{"formula": "reaction AlH3(N(CH3)3)* → AlH2(N(CH3)3)* + H* on Al/Cu-terminated θ-CuAl2(101)", "xc": "harmonic transition-state theory on RPBE//rev-vdW-DF2", "remark": "the path may not begin at the reactant's pose; it probably has a faster way to split", "log10 of the backward rate constant in s⁻¹ (300 °C, per site at unit coverages)": 7.4, "log10 of the reaction probability per collision from the gas (300 °C)": -3.8}